A neutral Al antisite on the Sb site (site 1 of 2) in ordered AlP0.5Sb0.5 (space group R3m) (supercell size: 72 atoms, reference: pure elements) was studied in DFT (PBEsol) (remark: doubtful), where its formation energy equals 1.83 eV.
Mn4WNb (space group P-3m1) was studied in HSE06 hybrid DFT, where its density of states within about 0.4 eV of the Fermi level equals 0.865 states/eV per atom.
Within HISS+SOC, the (100) facet of ZnBaO2 (space group Pnma) (11.9 Å thick layer) is found to have a computed smallest direct gap of 2.955 eV.
Within DFT (PBEsol), the (100) surface of NaAg2AsO4 (space group I-42m) (4.9 Å film) is found to have a computed smallest direct gap of 0.975 eV.
Within PET-OMat-S (machine-learned potential), a neutral Sc antisite on the Mg site in Ni3Sc3Mg2 (space group P6_3/mcm) (supercell size: 32 atoms, reference: pure elements) is found to have a formation energy of -0.22 eV.
Within r2SCAN meta-GGA, InMoO4 (space group P2_1/c) is found to have a computed gap between filled and empty levels of 0.356 eV.
Within HSE06 hybrid DFT, Sc substituting for Ti in Ti3Ir2Sn3 (space group P-62m) (1 in 9) is found to have a density of states within about 0.4 eV of the Fermi level of 0.520 states/eV per atom.
The (11-20) facet of AlAgZr (space group P6_3/mmc) (6.8 Å thick layer) was studied in rev-vdW-DF2, where its density of states within about 0.2 eV of the Fermi level equals 1.113 states/eV per atom.
Within r2SCAN meta-GGA, ordered Cd0.2Hg0.8Se0.6S0.4 (space group P1) is found to have a volume of 28.1 Å³/atom.
CrNb2ZrC4 (space group R3m) was studied in DFT (PBEsol), where its lattice constant a equals 3.147 Å, its lattice constant c equals 30.05 Å, its density equals 7.288 g/cm³, its mean distance to the nearest neighbour equals 2.182 Å and its shortest distance between two atoms equals 2.102 Å.
Within DFT (PBEsol), Ni3FeB2 (space group Fmm2) is found to have a volume of 8.5 Å³/atom.
Within HSE06 hybrid DFT, the (100) facet of CoEuGe3 (space group I4mm) (4.2 Å thick layer) (remark: doubtful) is found to have a spin polarisation near the Fermi level of 6.91 %.
A thin (110)-oriented layer of ThSb (about 11 Å thick, with gadolinium in place of the outermost thorium) was studied in HSE06 hybrid DFT, where its density of states within about 0.2 eV of the Fermi level equals 0.455 states/eV per atom, its spin polarisation near the Fermi level equals 20.68 % and its largest spin moment on one atom equals 7.219 μB.
Co2FeB (space group Pnma) was studied in PBEsol+DMFT, where its largest lasting moment of a d shell in the paramagnet equals 1.546 μB, its largest instantaneous moment of a d shell equals 2.227 μB and its mass enhancement of the quasiparticles equals 2.462.
Within MACE-MPA-0 (machine-learned potential), the (110) surface of La4CuZn (space group P4/mmm) (7.9 Å film) is found to have a surface energy of 0.68 J/m2.
Within HSE06 hybrid DFT, the (010) facet of AgPt5Ca6 (space group Cmmm) (14.6 Å thick layer) is found to have a density of states within about 0.2 eV of the Fermi level of 0.161 states/eV per atom.
Within DFT (PBEsol), the (101) facet of In4AuRh (space group P4/mmm) (3.7 Å thick layer) is found to have a work function of 4.03 eV.
Within DFT-LDA, the (100) surface of Au9Sn (space group C2/m) (18.6 Å film) is found to have a work function of 5.09 eV.
Within DFT-LDA, the (100) surface of Sr2CdAs2 (space group Cmc21) (6.6 Å film) (remark: doubtful: it includes the strain energy of another functional's geometry) is found to have a surface energy of 1.10 J/m2.
Within r2SCAN meta-GGA, Al6NiTi (space group C2) is found to have a computed band gap of 0.00 eV.
Within r2SCAN+D3(BJ)-ATM, Ag3SiTe4 (space group I-42m) is found to have a formation energy of -0.06 eV/atom.
A neutral vacant Sc site in SnZn2Sc2 (space group P4/mbm) (cell size N_atoms = 30) was studied in HSE12s, where its density of states within about 0.4 eV of the Fermi level equals 0.432 states/eV per atom.
ScAg8 (space group I4/mmm) was studied in optB88-vdW (remark: doubtful: it includes the strain energy of another functional's geometry), where its formation energy equals -0.06 eV/atom.
Within PET-OMAD-S (machine-learned potential), a neutral vacant Ta site (site 3 of 5) in VTa5C3 (space group P3m1) (supercell size: 36 atoms, reference: pure elements) is found to have a formation energy of 4.57 eV.